Compound  Symmetry  System  Theory  Remark  Result
Ru  P63/mmc  ordered alloy with palladium at a site fraction x = 1/16 on the ruthenium sublattice, neutral Ru15Pd cell of symmetry P-6m2, in tension along [0001], other stresses relaxed  DFT (r2SCAN)  run without spin, though a magnetic state lies lower at the highest stress  lateral strain normal to both the tensile axis and [2-1-10] at 1% elongation -0.2 %; lateral strain normal to both the tensile axis and [2-1-10] at 2.5% elongation -0.5 %; lateral strain normal to both the tensile axis and [2-1-10] at 5% elongation -1.0 %; lateral strain normal to both the tensile axis and [2-1-10] at 7.5% elongation -1.4 %; lateral strain normal to both the tensile axis and [2-1-10] at 8.8% elongation -1.6 %; lateral strain normal to both the tensile axis and [2-1-10] at 10% elongation -1.9 %
tetragonal Al3Ta  I4/mmm  D022 structure, under a constant hydrostatic pressure of 4 GPa, in tension along [001], other stresses relaxed, stress and strain counted from the hydrostatic state  DFT (r2SCAN)  past the first instability in r2SCAN  ε_trans along [100] at ε_axial = +32.5% -2.4 %
cubic Pd  Fm-3m  in tension along [100], other stresses relaxed  DFT (r2SCAN)  a lower, probably false magnetic state was set aside; past the first instability in r2SCAN  ε_trans along [010] at ε_axial = +7.5% -2.8 %; ε_trans along [010] at ε_axial = +10% -3.5 %; ε_trans along [010] at ε_axial = +12.5% -4.1 %; ε_trans along [010] at ε_axial = +15% -4.6 %; ε_trans along [010] at ε_axial = +17.5% -5.0 %; ε_trans along [010] at ε_axial = +20% -5.3 %
tetragonal TiO2  I41/amd  anatase structure, in tension along [100], other stresses relaxed  DFT (r2SCAN)  past the first instability in r2SCAN  lateral strain normal to both the tensile axis and [010] at 5% elongation -2.1 %; lateral strain normal to both the tensile axis and [010] at 7.5% elongation -2.6 %; lateral strain normal to both the tensile axis and [010] at 10% elongation -3.0 %; lateral strain normal to both the tensile axis and [010] at 12.5% elongation -3.1 %; lateral strain normal to both the tensile axis and [010] at 15% elongation -3.2 %; lateral strain normal to both the tensile axis and [010] at 17.5% elongation -3.2 %
hexagonal NbSi2  P6222  C40 structure, in tension along [2-1-10], other stresses relaxed  DFT (r2SCAN)  -  ε_trans along [0001] at ε_axial = +1% -0.2 %; ε_trans along [0001] at ε_axial = +2.5% -0.4 %; ε_trans along [0001] at ε_axial = +5% -0.8 %; ε_trans along [0001] at ε_axial = +7.5% -1.1 %; ε_trans along [0001] at ε_axial = +10% -1.4 %; ε_trans along [0001] at ε_axial = +12.5% -1.8 %
hexagonal WC  P-6m2  WC-type structure, under a constant hydrostatic pressure of 4 GPa, in tension along [2-1-10], other stresses relaxed, stress and strain counted from the hydrostatic state  DFT (r2SCAN)  -  ε_trans along [0001] at ε_axial = +30% -3.3 %
BaTiO3  P4mm  tetragonal perovskite structure, in tension along [111], other stresses relaxed  DFT (r2SCAN)  in r2SCAN the structure is unstable, or nearly so, even before it's strained; the structure may change to another form before the highest stress  lateral strain normal to both the tensile axis and [1-10] at 8.4% elongation -2.8 %; lateral strain normal to both the tensile axis and [1-10] at 8.8% elongation -3.1 %; lateral strain normal to both the tensile axis and [1-10] at 10% elongation -3.5 %; lateral strain normal to both the tensile axis and [1-10] at 11.2% elongation -3.8 %; lateral strain normal to both the tensile axis and [1-10] at 11.9% elongation -4.0 %; lateral strain normal to both the tensile axis and [1-10] at 12.5% elongation -4.2 %
hexagonal TaSi2  P6222  C40 structure, in tension along [2-1-10], other stresses relaxed  DFT (r2SCAN)  -  lateral strain normal to both the tensile axis and [0001] at 15% elongation -1.5 %; lateral strain normal to both the tensile axis and [0001] at 17.5% elongation -1.5 %; lateral strain normal to both the tensile axis and [0001] at 20% elongation -1.6 %; lateral strain normal to both the tensile axis and [0001] at 22.5% elongation -1.5 %
rhombohedral GeTe  R3m  polar rhombohedral structure, in tension along [10-11], other stresses relaxed  DFT (r2SCAN)  -  lateral strain normal to both the tensile axis and [-12-10] at 1% elongation 0.0 %; lateral strain normal to both the tensile axis and [-12-10] at 2.5% elongation 0.0 %; lateral strain normal to both the tensile axis and [-12-10] at 5% elongation -0.2 %; lateral strain normal to both the tensile axis and [-12-10] at 7.5% elongation -0.3 %; lateral strain normal to both the tensile axis and [-12-10] at 10% elongation -0.5 %; lateral strain normal to both the tensile axis and [-12-10] at 12.5% elongation -0.4 %
hexagonal Ti5Si3  P63/mcm  Mn5Si3-type structure, in tension along [2-1-10], other stresses relaxed  DFT (r2SCAN)  run without spin, though a magnetic state lies lower at the highest stress  ε_trans along [0001] at ε_axial = +1% -0.1 %; ε_trans along [0001] at ε_axial = +2.5% -0.3 %; ε_trans along [0001] at ε_axial = +5% -0.5 %; ε_trans along [0001] at ε_axial = +7.5% -0.7 %; ε_trans along [0001] at ε_axial = +10% -0.9 %; ε_trans along [0001] at ε_axial = +12.5% -1.1 %
cubic NbN  Fm-3m  under a constant hydrostatic tension of 2 GPa, in tension along [111], other stresses relaxed, stress and strain counted from the hydrostatic state  DFT (r2SCAN)  in r2SCAN the structure is unstable, or nearly so, even before it's strained  lateral strain normal to both the tensile axis and [1-10] at 45% elongation -8.5 %; lateral strain normal to both the tensile axis and [1-10] at 47.5% elongation -8.6 %; lateral strain normal to both the tensile axis and [1-10] at 50% elongation -8.8 %; lateral strain normal to both the tensile axis and [1-10] at 52.5% elongation -8.9 %; lateral strain normal to both the tensile axis and [1-10] at 55% elongation -9.0 %; lateral strain normal to both the tensile axis and [1-10] at 57.5% elongation -9.0 %
hexagonal SiC  P63mc  wurtzite structure, in tension along [2-1-10], other stresses relaxed  DFT (r2SCAN)  -  ε_trans along [0001] at ε_axial = +15% -1.1 %; ε_trans along [0001] at ε_axial = +17.5% -1.2 %; ε_trans along [0001] at ε_axial = +20% -1.4 %; ε_trans along [0001] at ε_axial = +22.5% -1.6 %; ε_trans along [0001] at ε_axial = +25% -1.8 %; ε_trans along [0001] at ε_axial = +27.5% -2.1 %